Computed values

Calculations on Li₂AuSn (F-43m) with PBEsol+D3(BJ) yield a density of states within about 0.2 eV of the Fermi level of 0.237 states/eV per atom and a mean Fermi velocity of 10.95 10⁵ m/s.
With WC, we obtain for NiAs-type MoN (P63/mmc) (+0.75% biaxial strain in the (11-20) plane) a density of states within about 0.2 eV of the Fermi level of 0.486 states/eV per atom, a mean Fermi velocity of 6.758 10⁵ m/s, an energy relative to the unstrained cell of 2.931 meV/atom and a mean in-plane stress, positive in tension of 5.800 GPa.
With LDA, we obtain for Ni₃Fe (R-3m) a density of states within about 0.2 eV of the Fermi level of 1.339 states/eV per atom, a mean Fermi velocity of 2.457 10⁵ m/s, a spin polarisation near the Fermi level of -62.81 % and a largest spin moment on one atom of 2.363 μB. Experimentally, Ni3Fe (Cu3Au type (L1_2), Pm-3m) has an ordered moment of 2.97 μB (for Fe, 298 K, neutron diffraction and magnetization).
With WC, we obtain for TaWB2 (R-3m) a density of states within about 0.2 eV of the Fermi level of 0.347 states/eV per atom and a mean Fermi velocity of 5.143 10⁵ m/s.
With revPBE, we obtain for HfSeTe (P-6m2) (lattice parameters set to MoSeTe values) a density of states within about 0.2 eV of the Fermi level of 0.706 states/eV per atom.
With r2SCAN, we obtain for Ti4Si3Ge (P2/m) (+1.5% uniaxial strain along [100]) a density of states within about 0.2 eV of the Fermi level of 0.510 states/eV per atom.
Calculations on Au3In3N2P2 (P4mm) with PBEsol yield a density of states within about 0.2 eV of the Fermi level of 0.307 states/eV per atom.
With r2SCAN, we obtain for Ba₂MgCrO₆ (P4/mmm) a density of states within about 0.2 eV of the Fermi level of 0.354 states/eV per atom.
With PBE, we obtain for Hg₂AsF (R3m) a density of states within about 0.2 eV of the Fermi level of 0.236 states/eV per atom and a mean Fermi velocity of 4.591 10⁵ m/s.
Calculations on PdS (palladium monosulfide) (P6₃/mmc) with LAK yield a density of states within about 0.2 eV of the Fermi level of 0.548 states/eV per atom and a mean Fermi velocity of 3.352 10⁵ m/s.
Calculations on Ta₂NbC₃ (Immm) (shear strain of +5.4% between the [100] and [010] directions) with LDA yield a density of states within about 0.2 eV of the Fermi level of 0.308 states/eV per atom, an energy relative to the unstrained cell of 17.88 meV/atom and a shear stress of 9.958 GPa.
With PBEsol, we obtain for Zr₂CN (P4/mmm) (lattice parameters set to Ti₂CN values) a density of states within about 0.2 eV of the Fermi level of 0.221 states/eV per atom and a mean Fermi velocity of 8.324 10⁵ m/s.
Calculations on PbPt₂O₃ (Cmmm) with LDA yield a density of states within about 0.2 eV of the Fermi level of 0.486 states/eV per atom.
With LDA, we obtain for SnMoS4 (P2/m) a density of states within about 0.2 eV of the Fermi level of 0.404 states/eV per atom.
Calculations on CsCl-type TiOs with PBEsol yield a density of states within about 0.2 eV of the Fermi level of 0.193 states/eV per atom and a mean Fermi velocity of 7.755 10⁵ m/s.
With optB88-vdW, we obtain for WMo3N4 (P-3m1) (+3% biaxial strain in the (0001) plane) a density of states within about 0.2 eV of the Fermi level of 0.416 states/eV per atom.